Simulation summary

amorphous HfO2 surface with an OH density of 6.7 nm⁻², reaction C6H15Si* + H2O → C6H16OSi + H* at a full inhibitor layer of butyl(dimethylamino)dimethylsilane (bound by SiMe2(nBu)(NMe2) + H* → SiC6H15* + C2H7N; 2.5 per nm²), 1.19 nm² supercell, gas pressure 10 Pa by transition-state theory on r2SCAN+rVV10 (remark: this method missed its lab check on layers' densities and losses; one patch of a glass that a learned potential made; the saddle may be that of another motion; with estimated vibrations) → log10 of the prefactor of the reaction from the adsorbed state in s⁻¹ (250 °C) 13.1, log10 of the rate constant of the reaction from the adsorbed state in s⁻¹ (250 °C) 1.3